Calculated properties

- gallium interstitial close to the amorphous Al$_2$O$_3$/amorphous InGa$_3$Zn$_2$O$_8$ interface, 1.3 Å into the amorphous InGa3Zn2O8 from interface 1, bonded to 4 O at charge +3, bonded to 1 Ga + 3 O at charge +1: HISS (remark: one site in one model; a metastable level in HSE06; includes a wider rearrangement of the stack; the defect moves or rebonds away from this site; not converged with the cell's size; an unsure charge correction; the same calculation in HSE06 missed its lab check) defect level (+2/+1) above E$_V$ of a-InGa$_3$Zn$_2$O$_8$ 2.83 eV